{"formula": "Ca6NiSb2", "sg": "P-62m", "xc": "r2SCAN+rVV10", "magnitude of ms(Ni) with SOC [μB]": 0.32}
{"formula": "RuAm2LiO6", "sg": "P2_1/c", "xc": "DFT (r2SCAN)", "magnitude of ms(Am) with SOC [μB]": 5.01, "magnitude of ms(Ru) with SOC [μB]": 1.30, "magnitude of ms(O) with SOC [μB]": 0.14, "total spin moment (SOC included) [μB per formula unit]": 8.67}
{"formula": "PtPd8V2", "sg": "C2/m", "xc": "DFT (r2SCAN)", "magnitude of ms(V) with SOC [μB]": 1.50, "total spin moment (SOC included) [μB per formula unit]": 3.24}
{"formula": "EuBiSb", "sg": "Cmcm", "xc": "r2SCAN+rVV10", "magnitude of ms(Eu) with SOC [μB]": 6.81}
{"formula": "RuAc2LiO6", "sg": "C2/m", "xc": "DFT (r2SCAN)", "magnitude of ms(Ru) with SOC [μB]": 1.54}
{"formula": "CoWP2O8", "sg": "P2_1/m", "xc": "r2SCAN+U", "magnitude of ms(Co) with SOC [μB]": 2.57, "magnitude of ms(W) with SOC [μB]": 0.94}
{"formula": "MnNi2Pt8", "sg": "C2/m", "xc": "DFT (r2SCAN)", "magnitude of ms(Mn) with SOC [μB]": 4.02, "magnitude of ms(Ni) with SOC [μB]": 1.03, "magnitude of ms(Pt) with SOC [μB]": 0.26, "total spin moment (SOC included) [μB per formula unit]": 8.04}
{"formula": "Ir2MnCr", "sg": "P4/mmm", "xc": "DFT (r2SCAN)", "magnitude of ms(Cr) with SOC [μB]": 2.71, "magnitude of ms(Mn) with SOC [μB]": 3.31, "total spin moment (SOC included) [μB per formula unit]": 0.45}
{"formula": "NpSrAs2", "sg": "R-3m", "xc": "r2SCAN+rVV10", "magnitude of ms(Np) with SOC [μB]": 3.11, "magnitude of ms(As) with SOC [μB]": 0.15}
{"formula": "Pt14IrCo", "sg": "Amm2", "xc": "DFT (r2SCAN)", "magnitude of ms(Co) with SOC [μB]": 2.36, "magnitude of ms(Ir) with SOC [μB]": 0.48, "total spin moment (SOC included) [μB per formula unit]": 5.01}
{"formula": "Li3CuNp2S6", "sg": "C2/m", "xc": "DFT (r2SCAN)", "magnitude of ms(Np) with SOC [μB]": 2.76}
{"formula": "Co5HfY4", "sg": "P4/mmm", "xc": "DFT (r2SCAN)", "magnitude of ms(Y) with SOC [μB]": 0.27}